Compound & System & Functional & Substitution energy [eV] \\
\hline
tetragonal zirconium oxide & point defect Y_Zr, 1 out of 8 & AM05 & 2.18 \\